monoclinic Ag$_{2}$GeS$_{3}$ (space group Cc, monoclinic), Ag vacancy / the study of a defect (r2SCAN+rVV10, against HSE06's band edges) / defect formation energy (DFE) with E$_{F}$ at the center of the band gap, under defect-favoring growth conditions 0.26 eV